We ran r²SCAN on monoclinic Sn6NbOF15 (Cc) and found that its me* along b is 20 mₑ.

We ran r²SCAN on triclinic ZnFeO3 (P-1) and found that its mean combined spin moment of each Fe atom and the polarization it induces is 3.82 μB.

We ran r²SCAN on tetragonal Zr4GeP (P4/mcc) and found that its Zr 4d projected DOS at the Fermi level (states/eV per Zr atom) is 0.41, its Ge 4s projected DOS at the Fermi level (states/eV per Ge atom) is 0.006, its Ge 4p projected DOS at the Fermi level (states/eV per Ge atom) is 0.078 and its P 3p projected DOS at the Fermi level (states/eV per P atom) is 0.069.

We ran r²SCAN on RbBaRhH6 (F-43m) and found that its 1s-projected electron count per H site in the occupied bands is 1.3 and its centroid of the occupied H 1s PDOS (E_VBM = 0) is -1.71 eV.

We ran r²SCAN on orthorhombic SrPt5Si2 (Immm) and found that its interband part of Im ε(ω) at a photon energy of 3 eV is 11 and its interband part of Im ε(ω) at a photon energy of 5 eV is 6.2.

When LaCdAsO (P4/nmm) is calculated with r²SCAN, the electron band mass is 0.54 mₑ.

When monoclinic TlBrF (Pm) is calculated with r2SCAN+rVV10 shifted to the HSE06 gap, the refractive index at 589 nm nearly parallel to a* is 2.11, the index of refraction for b-polarized light (589 nm) is 2.18 and the index of refraction at 589 nm for light polarized 3° from the c-axis is 2.29.

We ran r2SCAN+U on Li4Ni3Cr3Te2O16 (Cm) and found that its 3d-projected electron count per Ni site in the occupied bands is 8.2, its occupied Ni 3d band center relative to the Fermi level is -3.42 eV, its 3d-projected electron count per Cr site in the occupied bands is 4.1, its occupied Cr 3d band center relative to the Fermi level is -2.85 eV, its 5s-projected electron count per Te site in the occupied bands is 0.8 and its occupied Te 5s band center relative to the Fermi level is -11.13 eV.

We ran r2SCAN+rVV10 on trigonal KLiPtCl6 (P312) and found that its mean net atomic charge of K from Bader analysis is 0.88 e, its mean net atomic charge of Li from Bader analysis is 0.91 e, its mean net atomic charge of Pt from Bader analysis is 1.10 e and its mean net atomic charge of Cl from Bader analysis is -0.48 e.

When hexagonal Hf3Pt3Zn2 (P63/mcm) is calculated with r²SCAN, the DOS at the Fermi level (SOC included) is 0.55 per eV per atom and the cohesive energy including spin-orbit coupling is 5.48 eV atom⁻¹.

We ran r²SCAN on monoclinic V6BC3 (P21/m) and found that its first-neighbor distance r(V–C) is 1.99 Å and its first-neighbor distance r(V–B) is 2.17 Å.

We ran r2SCAN+rVV10 on C10H4O2S2 (P21/c) and found that its elastic tensor component C11 is 25.5 GPa, its elastic tensor component C12 is 17.0 GPa, its elastic tensor component C13 is 10.8 GPa, its elastic tensor component C22 is 22.0 GPa, its elastic tensor component C23 is 10.6 GPa and its elastic tensor component C33 is 25.7 GPa.